Q: What does PW91+U give for lanthanum scandate (space group P3m1, trigonal)?
A: The electron effective mass m* is 1.06 mₑ.